Calculated properties

r2SCAN run on monoclinic europium tin fluoride (EuSnF₇) [P2₁] finished: magnetic moment = 0.67 μB per atom